DFT results

At the r²SCAN+rVV10 with PBEsol's Born charges and ε∞ level, an anatase TiO2 supercell of 8 formula units with 1 V substituting for Ti and 1 N for O (lowest arrangement found, stress-free, space group Cm, the ideal anatase cell's axes a ≤ b, single domain at 0 K and fixed strain) (remark: this method missed its lab check) shows a b-axis relative permittivity between −1 and +1 MV/cm of 53.3, a polarisation response to a 1 MV/cm field along b, in the less polarisable sense of 4.53 μC/cm², a charged energy density for a b-axis field of 1 MV/cm with the dielectrically stiffer polarity of 2.23 J/cm³, a b-axis polarization induced by a 1 MV/cm field of the softer polarity of 4.72 μC/cm² and a stored energy density at 1 MV/cm along the b axis for the softer field polarity of 2.36 J/cm³. At the r²SCAN+rVV10 with PBEsol's Born charges and ε∞ level, perovskite BaTiO3 with 2 Ca for Ba in 8 formula units (one quasi-random cell, stress-free, space group P4mm, pseudocubic axes a ≤ b ≤ c, single domain at 0 K and fixed strain) (remark: this method missed its lab check; the perovskite cell's tilts and polarity may come from its cation order; the cell is polar, so this may be a frozen ferroelectric's response) shows a b-axis relative permittivity between −1 and +1 MV/cm of 192, a b-axis polarization induced by an electric field of 1 MV/cm of 16.93 μC/cm² and a b-axis energy storage density (ESD) at 1 MV/cm of 5.34 J/cm³. At the DFT-LDA level, TiO2 in the rutile structure with Al on 2 of the Ti sites and 1 O site left vacant in 8 formula units (lowest arrangement found, (101) film clamped to the lattice of MoO2, space group P1, the ideal rutile cell's axes, single domain at 0 K and fixed strain) (remark: the same calculation in r2SCAN+rVV10 missed its lab check; the cell is polar, so this may be a frozen ferroelectric's response; undoped rutile TiO2 comes out much too soft) shows a large-signal ε_r (E ⊥ film plane, ±1 MV/cm) of 64.8, a through-thickness polarization induced by a 1 MV/cm field (polarity with the weaker response) of 5.57 μC/cm² and a stored energy density at an out-of-plane field of 1 MV/cm in the stiffer direction of 2.72 J/cm³. According to r²SCAN+rVV10 with PBEsol's Born charges and ε∞, SrZrO3 crystallized in a perovskite lattice ((111) film at +2% biaxial strain, space group P21/c, pseudocubic axes a ≤ b ≤ c, single domain at 0 K and fixed strain) (remark: not checked against measurements) has a large-signal ε_r (E ⊥ film plane, ±1 MV/cm) of 35.0, an out-of-plane ΔP at 1 MV/cm of 3.01 μC/cm² and a stored energy density at an out-of-plane field of 1 MV/cm of 1.50 J/cm³. At the DFT-LDA level, TiO2 in the rutile structure with Y on 2 of the Ti sites and 1 O site left vacant in 16 formula units (lowest arrangement found, stress-free, space group P1, the ideal rutile cell's axes a ≤ b, single domain at 0 K and fixed strain) (remark: the same calculation in r2SCAN+rVV10 missed its lab check; the rutile cell is partly reconstructed; the rutile cell can't hold a distortion that may lower it; seems to include a switch that may be irreversible; the cell is polar, so this may be a frozen ferroelectric's response; undoped rutile TiO2 comes out much too soft) shows a c-axis relative permittivity between −1 and +1 MV/cm of 192, a field-induced polarization at 1 MV/cm along c (stiffer field polarity) of 10.69 μC/cm², a dielectric energy density at 1 MV/cm along the stiffer of the ±c directions of 4.90 J/cm³, a field-induced polarisation along c at 1 MV/cm, softer sense of 23.14 μC/cm² and an energy stored per unit volume at 1 MV/cm with the field along c in the more easily polarised sense of 10.07 J/cm³. According to r²SCAN+rVV10 with PBEsol's Born charges and ε∞, perovskite-phase SrTiO3 with Sc occupying 1 of the Ti sites and F occupying 1 of the O sites in 4 formula units (lowest arrangement found, stress-free, space group P1, pseudocubic axes a ≤ b ≤ c, single domain at 0 K and fixed strain) (remark: this method missed its lab check; functionals disagree on how polar it is; the cell is polar, so this may be a frozen ferroelectric's response; omits the quantum motion that keeps real SrTiO3 non-polar) has a large-signal ε_r (E ∥ a, ±1 MV/cm) of 101, an induced polarization P_ind (1 MV/cm, E ∥ a, stiffer sense) of 8.27 μC/cm², an ESD at 1 MV/cm along a (stiffer bias polarity) of 3.62 J/cm³, a field-induced polarization along a at 1 MV/cm (softer sense) of 9.40 μC/cm² and an energy storage density at 1 MV/cm along the a axis, in the softer sense of 4.13 J/cm³. According to DFT-LDA, the Ruddlesden-Popper phase Ca3Zr2O7 ((001) film at -2% biaxial strain, space group Cmc21, the ideal Ruddlesden-Popper cell's axes a ≤ b, single domain at 0 K and fixed strain) (remark: not checked against measurements) has a large-signal ε_r (E ⊥ film plane, ±1 MV/cm) of 32.0, an out-of-plane ΔP at 1 MV/cm of 2.74 μC/cm² and a stored energy density at an out-of-plane field of 1 MV/cm of 1.36 J/cm³. According to r²SCAN+rVV10 with PBEsol's Born charges and ε∞, yttrium- and phosphorus-doped TiO2 anatase (1 Y and 1 P in place of titanium in 8 formula units) (lowest arrangement found, stress-free, space group Cm, the ideal anatase cell's axes a ≤ b, single domain at 0 K and fixed strain) (remark: this method missed its lab check; the anatase cell is partly reconstructed) has a b-axis relative permittivity between −1 and +1 MV/cm of 35.2, a polarisation response to a 1 MV/cm field along b, in the less polarisable sense of 3.02 μC/cm², a charged energy density for a b-axis field of 1 MV/cm with the dielectrically stiffer polarity of 1.50 J/cm³, a b-axis polarization induced by a 1 MV/cm field of the softer polarity of 3.03 μC/cm² and a stored energy density at 1 MV/cm along the b axis for the softer field polarity of 1.51 J/cm³. According to DFT (PBEsol), perovskite-phase SrHfO3 with Al occupying 1 of the Hf sites and F occupying 1 of the O sites in 8 formula units (lowest arrangement found, stress-free, space group P1, pseudocubic axes a ≤ b ≤ c, single domain at 0 K and fixed strain) (remark: not checked against measurements) has a c-axis relative permittivity between −1 and +1 MV/cm of 32.2, a field-induced polarization at 1 MV/cm along c (stiffer field polarity) of 2.76 μC/cm², a dielectric energy density at 1 MV/cm along the stiffer of the ±c directions of 1.38 J/cm³, a field-induced polarisation along c at 1 MV/cm, softer sense of 2.77 μC/cm² and an energy stored per unit volume at 1 MV/cm with the field along c in the more easily polarised sense of 1.38 J/cm³. At the DFT (PBEsol) level, a rutile-based superlattice of TiO2 and SnO2 layered parallel to the (100) plane (5 and 1 cation planes in turn, stress-free, space group P2, the ideal rutile cell's axes, single domain at 0 K and fixed strain) (remark: the same calculation in r2SCAN+rVV10 missed its lab check; the rutile cell can't hold a distortion that may lower it; functionals disagree on whether it's polar; the cell is polar, so this may be a frozen ferroelectric's response; undoped rutile TiO2 comes out much too soft) shows a relative permittivity perpendicular to the layers, evaluated between ±1 MV/cm of 57.7, an induced polarization perpendicular to the layers at E = 1 MV/cm of 5.02 μC/cm² and a stored energy density at an out-of-plane field of 1 MV/cm of 2.51 J/cm³. According to DFT-LDA, perovskite SrTiO3 with 1 Y for Ti and 1 Ta for Ti in 4 formula units (lowest arrangement found, stress-free, space group P1, pseudocubic axes a ≤ b ≤ c, single domain at 0 K and fixed strain) (remark: the same calculation in r2SCAN+rVV10 missed its lab check; the cell is polar, so this may be a frozen ferroelectric's response; omits the quantum motion that keeps real SrTiO3 non-polar) has a large-signal ε_r (E ∥ a, ±1 MV/cm) of 92.9, an induced polarization P_ind (1 MV/cm, E ∥ a, stiffer sense) of 5.85 μC/cm², an ESD at 1 MV/cm along a (stiffer bias polarity) of 2.72 J/cm³, a field-induced polarization along a at 1 MV/cm (softer sense) of 10.43 μC/cm² and an energy storage density at 1 MV/cm along the a axis, in the softer sense of 5.47 J/cm³. According to r²SCAN+rVV10 with PBEsol's Born charges and ε∞, perovskite SrTiO3 with 2 Nb substituting for Ti and 1 Sr vacancy per 4 formula units (lowest arrangement found, stress-free, space group C2, pseudocubic axes a ≤ b ≤ c, single domain at 0 K and fixed strain) (remark: this method missed its lab check; the cell is polar, so this may be a frozen ferroelectric's response; omits the quantum motion that keeps real SrTiO3 non-polar) has a large-signal ε_r (E ∥ a, ±1 MV/cm) of 207, an a-axis polarisation induced by a field of 1 MV/cm of 18.26 μC/cm² and a W_st (1 MV/cm, E ∥ a) of 6.04 J/cm³.